NH₃(ads) → NH₂(ads) + H(ads) on Ru(10-15) with 1.2 nm⁻² of preadsorbed 2,3-dimethylbutadiene, 1.69 nm² cell, dmbd: 2,3-dimethylbutadiene
functional: harmonic transition-state theory on optB88-vdW//rev-vdW-DF2
remark: the same calculation in rev-vdW-DF2 missed its lab check on clean surfaces' barriers
log10 of the rate constant of the forward reaction in s⁻¹ at 200 °C: 5.3
log10 of the rate constant of the forward reaction in s⁻¹ at 300 °C: 6.5
log10 of the rate constant of the forward reaction in s⁻¹ at 400 °C: 7.3
log10 of the site-normalized backward rate constant in s⁻¹ at unit coverages, 300 °C: -0.1

the reaction Rh(acac)(cod)* → Rh(CH3C(O)CHC(CH2)O)(cod)* + H* on Rh(111) precovered with 5.1 O per nm², 1.57 nm² cell, acac: acetylacetonate, cod: 1,5-cyclooctadiene
functional: harmonic transition-state theory on RPBE//rev-vdW-DF2
remark: may be too fast, as any rise to the separated fragments isn't counted; the reactant is unbound in this method, so this means little
log10 of the rate constant of the forward reaction in s⁻¹ at 200 °C: 8.6
log10 of the rate constant of the forward reaction in s⁻¹ at 300 °C: 9.4
log10 of the rate constant of the forward reaction in s⁻¹ at 400 °C: 9.9

surface reaction Mo(cyclo[CCHCHCHCH])(ads) → Mo(ads) + cyclo[CCHCHCHCH](ads) on Mo₅Si₃(110) (Si termination)
functional: harmonic transition-state theory on rev-vdW-DF2
remark: this method missed its lab check on barriers; a much lower path may exist; DFT didn't follow the whole path
log10 of the rate constant of the forward reaction in s⁻¹ at 200 °C: -15.1
log10 of the rate constant of the forward reaction in s⁻¹ at 300 °C: -10.2
log10 of the rate constant of the forward reaction in s⁻¹ at 400 °C: -6.8
log10 of the site-normalized backward rate constant in s⁻¹ at unit coverages, 300 °C: 4.3

reaction Ir(MeCp)(chd)* → Ir(chd)* + (MeCp)* on Ir(211) precovered with 5.5 H per nm², 1.82 nm² cell, chd: 1,3-cyclohexadiene
functional: harmonic transition-state theory on RPBE//rev-vdW-DF2
remark: an adsorbate's ring lies on the surface, and has nearly left its metal; may be too fast, as any rise to the separated fragments isn't counted
log10 of the rate constant of the forward reaction in s⁻¹ at 200 °C: 11.9
log10 of the rate constant of the forward reaction in s⁻¹ at 300 °C: 12.2
log10 of the rate constant of the forward reaction in s⁻¹ at 400 °C: 12.4

the reaction Mo((CH3)3CN)2(N(CH3)2)2* → Mo((CH3)3CN)2(CH3NCH2)(N(CH3)2)* + H* on Mo(321) precovered with 7.8 H per nm², 1.67 nm² cell
functional: harmonic transition-state theory on r2SCAN+rVV10//rev-vdW-DF2
remark: the same calculation in rev-vdW-DF2 missed its lab check on clean surfaces' barriers; may be too fast, as any rise to the separated fragments isn't counted
log10 of the rate constant of the forward reaction in s⁻¹ at 200 °C: 7.2
log10 of the rate constant of the forward reaction in s⁻¹ at 300 °C: 8.3
log10 of the rate constant of the forward reaction in s⁻¹ at 400 °C: 9.1
decadic logarithm of the reactive sticking coefficient at 300 °C in the absence of blocking by the layer: 0.0

reaction NiCp(NO)* → Ni(cyclo[CCHCHCHCH])(NO)* + H* on Ni/Si-terminated NiSi(111) precovered with 4.3 I per nm², slab cell with a surface area of 1.16 nm²
functional: harmonic transition-state theory on rev-vdW-DF2
remark: this method missed its lab check on clean surfaces' barriers; the layer rearranges into a higher form than its reference, and a lower one may exist; the barrier may be too high, as the path starts above the reactants' lowest state; may be too fast, as any rise to the separated fragments isn't counted
log10 of the rate constant of the forward reaction in s⁻¹ at 200 °C: -8.7
log10 of the rate constant of the forward reaction in s⁻¹ at 300 °C: -4.9
log10 of the rate constant of the forward reaction in s⁻¹ at 400 °C: -2.3

cyclo[CH₂CH₂CH₂CH₂CH₂CH₂CH₂CH]* → cyclo[CH₂CH₂CH₂CH₂CH₂CH₂CHCH]* + H* on Al/Cu-terminated θ-CuAl₂(101)
functional: harmonic transition-state theory on optB88-vdW//rev-vdW-DF2
remark: the same calculation in rev-vdW-DF2 missed its lab check on barriers
log10 of the rate constant of the forward reaction in s⁻¹ at 200 °C: 2.1
log10 of the rate constant of the forward reaction in s⁻¹ at 300 °C: 4.0
log10 of the rate constant of the forward reaction in s⁻¹ at 400 °C: 5.4
log10 of the site-normalized backward rate constant in s⁻¹ at unit coverages, 300 °C: 6.8

decomposition of Si₃H₈* to SiH₃SiHSiH₃* + H* over silicon-terminated Mo₃Si(110) with preadsorbed bromine (7.4 atoms/nm²), slab cell with a surface area of 1.35 nm²
functional: harmonic transition-state theory on rev-vdW-DF2
remark: this method missed its lab check on clean surfaces' barriers; it may split as it lands; the saddle has no imaginary mode on a rigid slab
log10 of the rate constant of the forward reaction in s⁻¹ at 200 °C: -0.1
log10 of the rate constant of the forward reaction in s⁻¹ at 300 °C: 1.6
log10 of the rate constant of the forward reaction in s⁻¹ at 400 °C: 2.8

Hf(NH)I₃* + H* → Hf(NH)I₂* + HI* on HfN(100) (Hf/N termination)
functional: harmonic transition-state theory on rev-vdW-DF2
remark: this method missed its lab check on barriers; freeing the products takes more than this barrier; a reactant or product has no intact minimum
base-10 logarithm of the per-site forward rate constant in s⁻¹ at 200 °C and unit coverages: -17.6
base-10 logarithm of the per-site forward rate constant in s⁻¹ at 300 °C and unit coverages: -12.2
base-10 logarithm of the per-site forward rate constant in s⁻¹ at 400 °C and unit coverages: -8.4

elementary step MoO₂Br₂* → MoOBr₂* + O* on the Si termination of tetragonal MoSi₂(112) at 8.1 nm⁻² Cl precoverage, slab cell with a surface area of 1.24 nm²
functional: harmonic transition-state theory on optB88-vdW//rev-vdW-DF2
remark: the same calculation in rev-vdW-DF2 missed its lab check on clean surfaces' barriers; the surface itself rearranges; an adsorbed state may be short-lived; the layer has a lower arrangement that the search missed; the layer rearranges into a higher form than its reference, and a lower one may exist; may include a further rebuilding of the surface; may be too fast, as any rise to the separated fragments isn't counted
log10 of the rate constant of the forward reaction in s⁻¹ at 200 °C: 8.3
log10 of the rate constant of the forward reaction in s⁻¹ at 300 °C: 8.8
log10 of the rate constant of the forward reaction in s⁻¹ at 400 °C: 9.2

reaction Zr(CH3O)(MeCp)* → Zr(MeCp)* + CH3O* on Al-terminated D023-ZrAl3(110)
functional: harmonic transition-state theory on rev-vdW-DF2
remark: this method missed its lab check on barriers
log10 of the rate constant of the forward reaction in s⁻¹ at 200 °C: 4.3
log10 of the rate constant of the forward reaction in s⁻¹ at 300 °C: 5.8
log10 of the rate constant of the forward reaction in s⁻¹ at 400 °C: 6.9
log10 of the site-normalized backward rate constant in s⁻¹ at unit coverages, 300 °C: 4.5

CH₃C(C)O* → CH₃CC* + O* (MnP-type RhSi(011), b < a < c, Si-terminated, precovered with 15.2 Si nm⁻²), slab cell with a surface area of 1.58 nm²
functional: harmonic transition-state theory on r2SCAN+rVV10//rev-vdW-DF2
remark: the same calculation in rev-vdW-DF2 missed its lab check on clean surfaces' barriers; the surface itself rearranges; the barrier may be too high, as the path starts above the reactants' lowest state
log10 of the rate constant of the forward reaction in s⁻¹ at 200 °C: 1.0
log10 of the rate constant of the forward reaction in s⁻¹ at 300 °C: 3.0
log10 of the rate constant of the forward reaction in s⁻¹ at 400 °C: 4.4

reaction NiCp(NO)* → Ni(cyclo[CCHCHCHCH])(NO)* + H* on Si-terminated NiSi2(111) precovered with 7.8 H per nm², slab cell with a surface area of 1.15 nm²
functional: harmonic transition-state theory on rev-vdW-DF2
remark: this method missed its lab check on clean surfaces' barriers; the layer rearranges into a higher form than its reference, and a lower one may exist; the surface itself rearranges; may be too fast, as any rise to the separated fragments isn't counted
log10 of the rate constant of the forward reaction in s⁻¹ at 200 °C: -1.6
log10 of the rate constant of the forward reaction in s⁻¹ at 300 °C: 0.9
log10 of the rate constant of the forward reaction in s⁻¹ at 400 °C: 2.7

the reaction SiCH3* → CH3* + Si* on Co/Si-terminated CoSi(100) precovered with 6.8 N per nm², 1.17 nm² cell
functional: harmonic transition-state theory on r2SCAN+rVV10//rev-vdW-DF2
remark: the same calculation in rev-vdW-DF2 missed its lab check on clean surfaces' barriers; the surface itself rearranges; the layer rearranges into a lower form than its reference; the layer has a lower arrangement that the search missed; counts from the reactant's rearranged layer; may include a further rebuilding of the surface; the slab's lower magnetic state isn't used
log10 of the rate constant of the forward reaction in s⁻¹ at 200 °C: -0.4
log10 of the rate constant of the forward reaction in s⁻¹ at 300 °C: 1.9
log10 of the rate constant of the forward reaction in s⁻¹ at 400 °C: 3.5

the reaction NH* → H* + N* on Pt(111)
functional: harmonic transition-state theory on rev-vdW-DF2
remark: this method missed its lab check on barriers
log10 of the rate constant of the forward reaction in s⁻¹ at 200 °C: 1.0
log10 of the rate constant of the forward reaction in s⁻¹ at 300 °C: 3.2
log10 of the rate constant of the forward reaction in s⁻¹ at 400 °C: 4.7
log10 of the site-normalized backward rate constant in s⁻¹ at unit coverages, 300 °C: 4.6

reaction RuCp2* + H* → Ru(Cp)* + CpH* on Al-terminated RuAl(100) precovered with 16.1 H per nm², slab cell with a surface area of 1.61 nm²
functional: harmonic transition-state theory on RPBE//rev-vdW-DF2
remark: the layer rearranges into a higher form than its reference, and a lower one may exist; DFT didn't follow the whole path; may be too fast, as any rise to the separated fragments isn't counted
base-10 logarithm of the per-site forward rate constant in s⁻¹ at 200 °C and unit coverages: -5.8
base-10 logarithm of the per-site forward rate constant in s⁻¹ at 300 °C and unit coverages: -2.7
base-10 logarithm of the per-site forward rate constant in s⁻¹ at 400 °C and unit coverages: -0.5